Computed values

low-density a-InGaZnO4 model with ρ = 4.75 g·cm⁻³, O atom (bonded to 2 Ga and 1 Zn; 3.36 Å from the defect) at interstitial H (charge -1; as a hydroxyl; nearest metals Ga at 2.3 Å, Zn at 2.4 Å, In at 2.6 Å, Zn at 2.9 Å and In at 3.0 Å) by r²SCAN (remark: not checked against measurements; a learned potential made the glass; metals trap two of the electrons, and in HSE06 such forms are almost never as stable as charge +1; without the cell's charged background, about 0.2 eV higher per unit of positive charge; with the core hole its sign may differ) -> initial-state O 1s binding-energy shift (relative to its element's mean in the defect-free film) 0.54 eV, initial-state O 1s binding-energy shift (relative to the same atom without the defect) 0.01 eV
amorphous phase of In-Ga-Zn-O with 1:2:1 cation stoichiometry, O atom (bonded to 1 In and 2 Ga; 2.79 Å from the defect) at an O vacancy holding one H (charge +1; as H on metal; the missing O was bonded to 3 In and 1 Ga; nearest metals In at 1.9 Å, In at 2.5 Å, In at 2.6 Å, Ga at 2.7 Å and Zn at 3.0 Å) by LAK on r2SCAN geometries (remark: such values missed their lab check; a learned potential made the glass; includes a lasting rearrangement of the glass) -> quadrupole coupling C_Q of ¹⁷O 5.31 MHz
Ir2P (diiridium phosphide) [No. 225], (001) top surface, current in that plane and perpendicular to [110], single crystal with fully diffuse surfaces by r2SCAN + a Boltzmann size-effect model (remark: not checked against measurements; its bulk resistivity comes from a calculation that missed its lab check; the lattice has imaginary phonons at 295 K in one or more functionals) -> square-wire resistivity at 295 K (5 nm wide) 23.5 μΩ cm, square-wire resistivity at 295 K (10 nm wide) 13.6 μΩ cm, square-wire resistivity at 295 K (20 nm wide) 8.55 μΩ cm
bare Ru(0001), reaction [C2H5O]* + Ru(EtCp)2 → EtCp* + [C2H5O]Ru(EtCp) (Ru(EtCp)2 = bis(ethylcyclopentadienyl)ruthenium) at a full inhibitor layer of ethanol (bound by EtOH → C2H5O* + ½ H2; 5.7 per nm²), 1.57 nm² cell, gas at 10 Pa by transition-state theory on optB88-vdW//r2SCAN+rVV10 (remark: not checked against measurements; from a constrained structure, not a true saddle; the separated products may be too high; the top may be a constrained point on the way into the layer; with estimated vibrations) -> log10 of the net rate per site in s⁻¹, ignoring competing reactions (150 °C) -28.1, log10 of the net rate per site in s⁻¹, ignoring competing reactions (250 °C) -22.3, log10 of the net rate per site in s⁻¹, ignoring competing reactions (350 °C) -18.8
gas-phase reaction Cu(Me-amd) → Cu + Me-amd, Me-amd: N,N'-dimethylacetamidinato by ωB97M(2)//PBE0-D3(BJ) (remark: not checked against measurements) -> bond dissociation enthalpy at 298 K 272.9 kJ/mol
solid Co(C6H12N3S2)3 (C6H12N3S2 has SMILES CN(C)C(=S)N=C([S-])N(C)C), molecular crystal, space group Pca21, 4 formula units per primitive cell by rev-vdW-DF2 (remark: this method missed its lab check on differences between like compounds) -> change in zero-point energy on sublimation -8.0 kJ/mol
adsorbate-free Mo(110), reaction Et* → CH2=CH2* + H* (ligand's decomposition on a metal; following C2H6 → Et* + H), 1.12 nm² cell by r2SCAN+rVV10 -> Bader charge of the reacting H atom at the transition state -0.22 e
bare copper(111), reaction TaCl5 → TaCl4* + Cl* at a full inhibitor layer of aniline (bound by aniline → C6H6N* + ½ H2; 5.4 per nm²), 1.48 nm² cell by r2SCAN+rVV10 (remark: not checked against measurements; a surface atom is drawn up, over an unknown barrier; from a constrained structure, not a true saddle; its electronic state is in doubt) -> transition-state energy (relative to the separated reactants) 2.20 eV, activation barrier (from the adsorbed state) 2.59 eV, shift of the transition-state energy by the inhibitor (inhibited less uninhibited surface, each at its best site) 3.61 eV
bare monoclinic HfO2(-111), surface O atom (bonded to 2 Hf, and to Zr of the adsorbate; level with the adsorbate-free surface's top heavy atom) beside intact adsorbed ZrCl4, coverage 0.76 per nm² by r2SCAN on r2SCAN+rVV10 geometries (remark: partly dissociated, with a bond stretched by over 18%) -> Bader charge of O (ground state) -1.28 e, Bader charge of O (with the core hole, counting its charge) -0.79 e
C11b MoSi2 (112)[1-10] symmetric tilt GB with Mg on Si sites, 1.22 solute atoms per nm² by LAK + Landauer transport (remark: the same calculation in r2SCAN missed its lab check on pure metals' clean boundaries; the functionals differ widely on the added resistance; may not be converged; sensitive to the cell, as the crystal has few channels) -> specific resistance added to the clean boundary's 5.3 fΩ m², specific resistance 21.7 fΩ m², mean electron reflection probability 71.6 %, Landauer conductance per area 0.03305 ×10¹⁵ S/m²
Al(CH3)2ClI adsorbed on the Al-terminated θ-CuAl2(001) surface by rev-vdW-DF2 (remark: this method missed its lab check) -> formation energy (against Al(s), CH4(g), HCl(g), HI(g) and H2(g)) -2.77 eV
4H-silicon carbide, vacancy-mediated bismuth diffusion on the silicon sublattice, path: the lowest for long-range travel within one plane, charge -2 by HSE (remark: a rival form or path lies close; the supercell may bias an open shell's anisotropy; not checked against measurements) -> slope of the migration barrier with tensile biaxial strain in the (001) plane 69 meV/%, slope of the migration barrier with tensile strain under uniaxial stress along [100] (minimum over orientations) -58 meV/%, slope of the migration barrier with tensile strain under uniaxial stress along [100] (maximum over orientations) 196 meV/%